Formula & Symmetry & Case & lab value & Functional & Remark & Conduction band minimum below the vacuum level [eV] \\
\hline
K3La(AsO4)2 & P21 & (10-1) surface, ending in O over KO2, from the bulk band edges & - & HSE & - & 0.94 \\
monoclinic Cu1 Mg2 O3 & C2/m, monoclinic & (20$\bar{1}$) facet, O-terminated, with Mg beneath, from the bulk band edges & - & r²SCAN & - & 3.15 \\
SrAl2O4 & C2 & (001) surface, ending in Sr over O, from the bulk band edges & - & r²SCAN & - & 1.37 \\
monoclinic Ca2 O2 S2 Sn1 & C2/m, monoclinic & (111) facet, O-terminated, with S beneath, from the bulk band edges & - & r²SCAN & - & 2.66 \\
rhombohedral Al1 H6 La1 & R$\bar{3}$m, rhombohedral & (10$\bar{1}$0) facet, H-terminated, with 2 H and LaAl beneath, from the bulk band edges & - & HSE & - & 3.07 \\
orthorhombic Dy1 Fe1 O3 & Pnma, orthorhombic & (001) facet, O-terminated, with 2 O and Dy beneath, from the bulk band edges & - & r2SCAN+U & 4f levels left out & 2.77 \\
orthorhombic O7 Sb1 Y3 & Cmcm, orthorhombic & (110) facet, terminated by half a plane of O, with 3 O beneath, from the bulk band edges & - & HSE & - & 2.92 \\
monoclinic O8 Sr3 Ta2 & C2/c, monoclinic & (11$\bar{1}$) facet, terminated by Sr (out of SrO), with O (out of SrO) and O beneath, from the bulk band edges & - & HSE & - & 0.12 \\
rhombohedral Co1 Cu1 O3 & R$\bar{3}$, rhombohedral & (01$\bar{1}$2) facet, terminated by 2 O, with CuCo beneath, from the bulk band edges & - & r2SCAN+U & - & 5.36 \\
B-V2O5 & C2/c & (100) surface, ending in O over V, from the bulk band edges & V2O5 (Pmmn): electron affinity 6.46 eV & r²SCAN & - & 7.36 \\
hexagonal O3 Sc1 Y1 & P6$_{3}$/mmc, hexagonal & (10$\bar{1}$0) facet, ScO$_{2}$-terminated, with Y$_{2}$O$_{2}$ beneath, from the bulk band edges & - & r²SCAN & - & 2.04 \\
triclinic C$_{18}$H$_{36}$La$_{2}$O$_{18}$S$_{6}$ & P$\bar{1}$, triclinic & (1$\bar{1}$1) facet, terminated by HO (out of CH$_{3}$O$_{2}$S), with 2 H, C, CH, O, HOS, CO, CH$_{2}$OS (out of CH$_{3}$O$_{2}$S) and H beneath, from the bulk band edges & - & r2SCAN+rVV10 & - & 1.83 \\